DFT-r2SCAN gives tetragonal SnIr$_{2}$Ti$_{2}$S (I-42d, tetragonal) a calculated density of 9.79 g/cc, an energy relative to the most stable decomposition products of 258 meV per atom and a cohesive energy (E$_{coh}$) of 5.72 eV atom⁻¹.

DFT-r2SCAN gives CsTa12Ge3C6Se6 (P-62m) a bulk modulus of 72 GPa.

DFT-r2SCAN gives hexagonal ReW$_{5}$C$_{6}$ (P-62m, hexagonal) a formation energy from the elements of -0.15 eV atom⁻¹.

r2SCAN+rVV10 gives tetragonal PbZrBa (I4/mmm, tetragonal) (treated as non-magnetic) a calculated density of 7.23 g/cc, a cohesive energy (E$_{coh}$) of 4.17 eV atom⁻¹ and a D(E$_{F}$) of 0.859 per eV per atom.

r2SCAN+rVV10 gives the (110) cubic Sb$_{3}$TeSe$_{3}$ surface (I-43m, cubic) a vacuum work function of 4.08 eV.

HSEsol gives rhombohedral Zn$_{8}$Hg$_{7}$EuSe$_{8}$S$_{8}$ (R3m, rhombohedral) a calculated energy gap of 0.44 eV.

DFT-r2SCAN predicts that tetragonal AlGaCu$_{2}$Te$_{4}$ (I-4, tetragonal) has a calculated density of 5.57 g/cc, an energy relative to the most stable decomposition products of 1 meV per atom and a cohesive energy (E$_{coh}$) of 3.30 eV atom⁻¹.

DFT-r2SCAN gives CoCrO3 (R3c) a mean atomic volume of 9.1 Å^3/atom.

r2SCAN+D4 predicts that Hf3SbS (P4/nmm) has a formation energy from the elements of -0.80 eV atom⁻¹.

band alignment in G0W0 (on r2SCAN's bands) gives the (100) NaCl-type BaTe surface an E$_{vac}$ − E$_{VBM}$ at the G0W0 level of 5.56 eV and an EA (G0W0, most stable surface) of 2.53 eV. In experiments on BaTe (cubic, Fm-3m), the ionisation energy is 4.8 eV (298 K, photoelectric threshold) and the electron affinity is 1.43 eV (298 K).

DFT-r2SCAN gives orthorhombic SnPd$_{2}$Ra (Pmmn, orthorhombic) a magnetization M of 0.00 μB/atom.

DFT-r2SCAN predicts that the (10-12) hexagonal Ru$_{2}$SrBa$_{2}$KO$_{9}$ surface (P6$_{3}$/mmc, hexagonal) has a surface energy σ of 0.74 J/m^2.

DFT-r2SCAN gives tetragonal GaLu$_{5}$Te$_{4}$ (I4/m, tetragonal) a magnetization M of 0.00 μB/atom.

DFT-r2SCAN predicts that monoclinic Zr$_{12}$Sc$_{6}$K$_{5}$O$_{12}$N$_{12}$ (C2/m, monoclinic) has a formation energy from the elements of -2.50 eV atom⁻¹.

DFT-r2SCAN gives HfTi2Sn2C2 (R-3m) a mean atomic volume of 15.6 Å^3/atom.

r2SCAN+rVV10 predicts that InAlTeO6 (P-31c) has a CB to CB+1 separation ΔE at the CBM k-point of 1.91 eV, a closest approach in energy of the top valence band to the next lower band around the VBM of 0.00 eV, an effective hole mass m$_{h}$* along the direction of smallest mass of 3.43 m_0, a maximum eigenvalue of the hole effective-mass tensor of 15.29 m_0, an energy separation between the VBM and the opposite-spin valence band edge of 0.00 eV and an energy separation between the highest and second-highest valence bands at the VBM k-point of 0.10 eV.

r2SCAN+rVV10 gives the (401) monoclinic Sb$_{3}$Te$_{2}$S$_{2}$ surface (C2/m, monoclinic) a surface energy σ of 0.27 J/m^2.

DFT-r2SCAN predicts that Ba4Nb9HO16 (P4/nmm) has a mean atomic volume of 13.4 Å^3/atom.

DFT-r2SCAN predicts that NaCu3Ru4O12 (Im-3) has a site magnetic moment (max.) of 1.05 μ_B, a volume magnetization μ$_{0M}$ of 0.35 T and a magnitude of the spin polarisation of the Fermi-level density of states of 100 %.

DFT-r2SCAN predicts that cubic CuK$_{7}$Si$_{8}$ (Pa-3, cubic) has a mean atomic volume of 29.7 Å^3/atom.

r2SCAN0 gives tetragonal CuCa$_{15}$O$_{16}$ (I-4m2, tetragonal) (remark: the magnetic order is undecided) a site magnetic moment (max.) of 0.76 μ_B, a volume magnetization μ$_{0M}$ of 0.03 T and an energy by which FM order is favored over the best competing order of 0.0 meV per magnetic atom.

a search for surface states (r2SCAN) predicts that orthorhombic MgSiAs$_{2}$ (Pna2$_{1}$, orthorhombic) (remark: may differ on a face or cut of like energy) has a calculated E$_{g}$(surface) of 1.44 eV.

r2SCAN+D4 gives Bi2Te3 (P-3m1) a calculated density of 7.38 g/cc and an energy relative to the most stable decomposition products of -60 meV per atom. In the lab, Bi2Te3 (tellurobismuthite, R-3m) shows a density of 7.815 g/cm³.

DFT-HSE06 predicts that orthorhombic HfCs$_{2}$O$_{3}$ (Cmcm, orthorhombic) has a calculated energy gap of 5.38 eV.